DFT results

At the r2SCAN+rVV10 level, AlCl₃ on hydroxyl-covered wurtzite ZnO(0001), bridging OH density 5.6 nm⁻² (not dissociated, surface concentration 0.92E14 cm-2) (remark: partly dissociated, with a bond stretched by over 18%; the slab has an unscreened polarization field; at best metastable, as a reacted form is lower in r2SCAN+rVV10; a bond of the surface opens) shows a d_min(Cl_ads-Zn_surf) of 2.30 Å, a d_min(Al_ads-O_surf) of 1.80 Å and a largest change in Al-Cl bond length on adsorption of 0.397 Å.